Crystal  Space group  System  Theory  Shortest N-Al distance [Å]
ruthenium monoaluminide  Pm-3m  Cu_Ru + N_i defect complex, CsCl-type structure, 108-site supercell, separation 4.69 Å, 1 shared host neighbour, N with 2 Al and 4 Ru neighbours  DFT (r2SCAN)  1.82